Simulation summary

a-InGaO (In:Ga = 2:1), mean spectrum of 8 random O atoms, pristine structure from quench run 4, 1 eV line broadening, absolute energy scale set by the measured peak of ZnO
functional: r2SCAN with a full core hole
remark: such values missed their lab check; a learned potential made the glass
O K-edge onset energy (σ = 0.25 Mb): 531.78 eV
centroid energy of the O K-edge absorption spectrum between 528 and 548 eV: 538.36 eV
photon energy of the 1st of 2 absorption maxima at the oxygen K edge: 533.6 eV
O K-edge absorption peak energy (2nd of 2 peaks): 537.8 eV

cubic TeZn in F-43m, Cl at the Te position (Cl_Te), spin-polarized, total moment 1 μB at charge state 0 and 0 μB at charge state -1
functional: DFT-r2SCAN
remark: one charge is never the lowest (negative U); one vibration describes it poorly; such barriers missed their lab check, and real ones can be far lower
classical thermal barrier for electron capture from the 1D configuration-coordinate model, starting charge state 0: 0.22 eV

cubic Al2Au in Fm-3m
functional: PBEsol + non-self-consistent spin-orbit coupling on rescaled r2SCAN geometries
remark: not checked against measurements
ballistic conductance per cross-sectional area of the bulk crystal for [110] transport at 300 K: 0.666 ×10¹⁵ S/m²

zinc-blende-type GaN alloyed with Mg and Ge at cation fractions of 4.17% and 4.17%, respectively, stress-free, Ga44Mg2Ge2N48 SQS supercell, one configuration
functional: DFT-r2SCAN
remark: not checked against measurements
lattice parameter a: 4.504 Å

hexagonal OZn in P63mc, WZ, [2-1-10] compression, other σ_ij = 0
functional: DFT-r2SCAN
bond distance r_Zn–O (bond stretched most by the load, compressive strain 10%): 1.962 Å
bond distance r_Zn–O (bond stretched most by the load, compressive strain 12%): 1.961 Å

the reaction MoO2(acac)2* → MoO2(acac)* + acac* on Mo(321) precovered with 5.4 Al per nm², 1.67 nm² cell, acac: acetylacetonate
functional: r2SCAN+rVV10//rev-vdW-DF2
remark: the same calculation in rev-vdW-DF2 missed its lab check on clean surfaces' barriers; the barrier may be too high, as the path starts above the reactants' lowest state
energy barrier for the surface reaction from the adsorbed initial state: 1.31 eV
energy of the activated complex relative to the reactant in the gas phase: -5.50 eV

In-Ga-Zn oxide (amorphous, 2:1:2 metal atomic ratio), O atom (bonded to 3 In and 1 Zn; 2.71 Å from the defect) at an O vacancy holding two H (charge 0; as two H on metals; the missing O was bonded to 3 In and 1 Zn; nearest metals In at 2.0 Å, Zn at 2.1 Å, In at 2.2 Å, In at 2.3 Å and Zn at 3.6 Å)
functional: HSE06 on r2SCAN geometries
remark: such values missed their lab check; a learned potential made the glass
¹⁷O quadrupolar coupling constant C_Q: -2.67 MHz

gas-phase dissociative ionization e⁻ + LaCl2(OEt) → LaCl(OEt)⁺ + Cl + 2 e⁻
functional: PBE0-D3(BJ)//ωB97X-D3(BJ)
remark: not checked against measurements
thermochemical threshold E_th(0 K): 10.49 eV

decomposition of chemisorbed or physisorbed CH2CH to surface-bound C2H2 and H on Si/Ti-terminated Ti5Si3(0001)
functional: harmonic transition-state theory on RPBE//rev-vdW-DF2
remark: the program warned about an electronic state; no saddle, as the path falls straight to the products
log₁₀(k_−1/s⁻¹), reverse step, per site with θ = 1 for each reacting adsorbate, T = 300 °C: -3.2

Si0.5Ge0.5(100) with the buckled-dimer p(2×2) reconstruction, originally bare, with an adsorbed Br density of 13.1 atoms nm⁻², removal of one surface atom as GeBr4(g), 1.23 nm^2 surface supercell
functional: RPBE//r2SCAN+rVV10
remark: not checked against measurements; a rebuilt layer, which a real surface needn't reach; an upper bound; one random arrangement of the alloy
E_removal (easiest site found, any ligands from the surface): 0.38 eV

Co at the Σ3(112)[1-10] symmetric tilt GB in fcc Cu, on Cu sites, solute coverage 6.39 atoms/nm²
functional: LDA + Landauer transport
remark: the same calculation in r2SCAN missed its lab check on pure metals' clean boundaries; the solute hardly binds there; the solute's site lies off the boundary plane; the functionals differ widely on the added resistance; what a magnetic solute adds depends strongly on the functional; may not be converged
specific resistance, ↑ spin channel only: 0.277 fΩ m²
spin-resolved specific resistance (spin down): 1.27 fΩ m²

SiH3CH3* → CH3* + SiH3* on TaSi2(10-12) with Si termination and a N(CH3)2 precoverage of 3.9 per nm², cell cross-section 1.53 nm^2
functional: rev-vdW-DF2
remark: not checked against measurements; an adsorbed state may be short-lived; the surface itself rearranges; the layer rearranges into a higher form than its reference, and a lower one may exist
ΔE_rxn (species adsorbed separately): 0.04 eV

interstitial O atom in the vicinity of the a-ZrO2/a-Al2O3 interface, site in a-Al2O3 at 5.1 Å from interface no. 2, bound to 2 O in the +2 state and to 3 Al in the -2 state, Fermi energy at the a-ZrO2 valence band edge, vs. O2 molecules
functional: DFT-HSE06
remark: one site in one model; its depth differs with its charge; not checked against measurements
ΔE_f, charge state +2: -1.18 eV
ΔE_f, charge state +1: 0.08 eV

In-Ga-Zn oxide (amorphous, 4:1:1 metal atomic ratio), O atom (bonded to 2 In and 1 Ga; to 3 In and 1 Ga without the defect; 3.33 Å from the defect) at an O vacancy with one H 4.1 Å away (charge -1; as H on metal; the missing O was bonded to 3 In and 1 Ga; the metals nearest to the vacant site are In at 1.6 Å, In at 1.7 Å, In at 2.5 Å, In at 3.3 Å and In at 3.4 Å)
functional: DFT-r2SCAN
remark: not checked against measurements; a learned potential made the glass; it may ionize in a larger cell; metals trap two of the electrons, and in HSE06 such forms are almost never as stable as charge +1; without the cell's charged background, about 0.2 eV higher per unit of positive charge; with the core hole its sign may differ
initial-state O 1s core-level shift (CLS) from the mean O binding energy in the defect-free film: -0.28 eV
initial-state contribution to the O 1s binding energy shift, referenced to the same atom with no defect present: -0.40 eV

Ta2O5 in the amorphous state, one Kr atom, at one cell's bottleneck, in a ring of 6 Ta and 6 O atoms, centred 1.66 Å from the nearest atom of the undisturbed glass, closest contact Kr to O 2.50 Å
functional: r2SCAN+rVV10
remark: not checked against measurements; a learned potential made the glass; bonds of the glass change; one of the path's saddles is unconfirmed, so the barrier may be too low
permeation barrier (highest point on the lowest-barrier path through the glass, relative to the free gas): 4.65 eV
percolation barrier for diffusion through the glass, measured from the deepest site: 3.54 eV
zero-point energy (ZPE) correction to the energy barrier for permeation: 0.02 eV

beta-CSi, N at an interstitial site (N_i), spin-polarized, total moment 1 μB at charge state +2 and 0 μB at charge state +1
functional: DD-r2SCAN + one-dimensional multiphonon theory with HSE06 coupling
remark: the spin is unsure; a lower electronic state was found; other routes probably dominate; such values missed their lab check badly, and real capture can be far faster
direct non-radiative multiphonon capture cross-section for holes at 300 K, defect initially in charge state +1: 2.5e-19 cm²

a-Al2O3 with 7.2 F/nm², ligand transfer F* + SiCl3(CH3) → Cl* + SiFCl2(CH3), which hands Cl to a top Al atom (originally bonded to 2 O and 2 F), 1.11 nm^2 surface supercell
functional: rev-vdW-DF2//r2SCAN+rVV10
remark: not checked against measurements; one patch of a glass that a learned potential made; the surface is metastable, as it has a lower form
energy of the most stable bound configuration located relative to reactants at infinite separation: -0.96 eV
ΔE (most strongly bound state found → separated products): 0.74 eV

single Rh adatom at an A step (with a square microfacet) of Au(111)
functional: transition-state theory on RPBE with r2SCAN+rVV10's prefactor
remark: the same calculation in r2SCAN+rVV10 missed its lab check on barriers; the adatom is metastable, as it's lower once it enters or rearranges the surface; the prefactor is assumed, and may be tenfold off; only a scale, as the barrier is under 3 kT
interlayer mass-transport rate per path, exchange mechanism, downward, at 25 °C: 1e+12 s⁻¹
interlayer mass-transport rate per path, exchange mechanism, downward, at 100 °C: 1.2e+12 s⁻¹
interlayer mass-transport rate per path, exchange mechanism, downward, at 250 °C: 1.3e+12 s⁻¹
interlayer mass-transport rate per path, exchange mechanism, downward, at 400 °C: 1.4e+12 s⁻¹

(101) surface of α-cristobalite SiO2 with 4.9 Q³ silanols/nm², band of the antisymmetric C-H stretch of CH3 bonded to Al (8 modes per cell) at the reacting site after the step O-SiMe3* + Al2Me6 → O-Al2Me5* + SiMe4 (earlier: SiMe3(NMe2) binds at O-H and loses NMe2 as HNMe2), supercell cross-section 1.6 nm²
functional: DFT-PBEsol
remark: the product may have lower forms
mean length of the bonds involved in the stretch: 1.106 Å

interstitial hydrogen in amorphous indium silicon oxide (In:Si = 14:1), sample #1 (152 atoms), Fermi level at the CBM, relative to ½H2
functional: HSE06 (relaxed in HSE06)
remark: a learned potential made the glass; the activation energy is too high, to judge by measurements on In-Ga-Zn oxides
formation plus migration energy for long-range diffusion, from the lowest-energy site, charge state +1: -0.15 eV

ligand exchange [Hg(H2O)6]²⁺ + C5H7O2⁻ ⇄ [Hg(C5H7O2)(H2O)3]⁺ + 3 H2O in aqueous medium, ligand, in any protonation state: acetylacetonate
functional: ωB97M-V/SMD//B3LYP-D4 with 12 explicit outer waters
remark: this method missed its lab check; the method's mean absolute error on like measurements is 2.5 log units
decadic logarithm of the complexation constant at 25 °C: 12.6
Δ_rG° at 25 °C: -71.7 kJ/mol

second intermediate along the pathway by which HF breaks the In–As bond of In(OH)2(H2O)-AsH2 (a cluster representing InAs) in water, 2 further explicit waters, etchant at 1 mol/L, a path on which the metal first binds the new group; at this point: with the bond whole and a new group other than water on the metal
functional: B3LYP-D4/C-PCM
In–As_LG distance (LG: leaving group): 2.802 Å
internuclear separation R(In–F) of the new bond: 2.102 Å
angle between the newly formed bond and the leaving-group bond: 95 degrees

HfO4Zr in Pc, Al at the Zr position paired with Sc at the Hf position (Al_Zr–Sc_Hf), polar orthorhombic phase, Hf and Zr in alternate (001) planes, charge -1, spin 1/2, about C1 symmetry, nucleus: Sc with 7 O at 2.04 to 2.41 Å, part of the defect, 2.41 Å from the atom with the most spin
functional: DFT-HSE06
remark: transition-metal guests' couplings missed their lab check; this charge is never the stable one
a_iso(⁴⁵Sc): -4.84 MHz
anisotropic hyperfine constant b of ⁴⁵Sc (A∥ = a + 2b): 0.94 MHz

the aqueous cleavage of the Al-O bond of AlCl2(H2O)-OAl(OH)2(H2O) (a cluster model of Al2O3) by H2O2 (keeping its O-O bond), 3 further explicit waters, etchant at 1 mol/L, a path on which the metal first binds the new group
functional: ωB97M-V/SMD//B3LYP-D4
remark: this method missed its lab check; includes the metal's uptake of water; the metal may hold too few waters; forms with a further bridge, which can be much lower, were left out
E_elec(RC) rel. to isolated reactants: -113.5 kJ/mol
TS1 electronic energy relative to infinitely separated reactants (Al-O bond forming, H transferring): -74.8 kJ/mol
electronic energy of the intermediate (bond intact, new non-water ligand on the metal) relative to separated reactants: -105.8 kJ/mol
ΔE_elec of the Al–O bond-breaking transition state TS2 vs. separated reactants: -58.5 kJ/mol
electronic energy ΔE of the product complex referenced to the free reactants: -79.8 kJ/mol